With HSE06, we obtain for Sc3Zn2Ga (P-3m1) (remark: without LO-TO splitting) a highest Γ-point phonon frequency of 235 cm⁻¹.